With r2SCAN+rVV10, we obtain for a W atom (in F4W; bonded to 4 F, and to 3 O of the surface) of the adsorbed product of the step WF5* → WF4* + F* (earlier: WF6 dissociates at its bond to F) on pristine α-Al2O3(0001) (coverage 0.73 per nm²) (remark: the product may have lower forms) a smallest bonded W–F distance of 1.84 Å, a largest bond length d(W–F) of 2.13 Å, a minimum adsorbate–substrate bond length d(W–O) of 1.73 Å, a length of the longest bond from tungsten to surface oxygen of 2.08 Å and a perpendicular height above the outermost heavy atom of the adsorbate-free substrate of 1.4 Å.